First-principles data

compound; space group; system; functional; remark; result
Ag2FeGeSe4; Pm; substitutional Al on the Ge site, on 1 of 4 sublattice sites; r2SCAN+rVV10; doubtful; "net spin moment of the cell 0.059 μB; largest spin moment on one atom 3.487 μB"
Ba2ZrTiO6; Fm-3m; substitutional vanadium on the Ti site, on 1 of 4 sublattice sites; r2SCAN+rVV10; -; "net spin moment of the cell 1 μB; largest spin moment on one atom 0.841 μB"
FePd8; I4/mmm; neutral O in an interstitial position, periodic cell with 27 atoms; DFT-PBEsol; doubtful; net spin moment of the cell 15.82 μB
Bi4Si3O12 (bismuth orthosilicate); I-43d; substitutional B on the Si site, on 1 of 6 sublattice sites; BEEF-vdW; -; "net spin moment of the cell 0.999 μB; largest spin moment on one atom 0.202 μB"